{"formula": "V3Au5", "sg": "Amm2, orthorhombic", "xc": "MS-B86bl", "calculated band gap [eV]": 0.00}
{"formula": "La3FeBi", "sg": "R3m, rhombohedral", "case": "-1% equibiaxial strain in (0001)", "xc": "DFT-LDA", "calculated band gap [eV]": 0.00}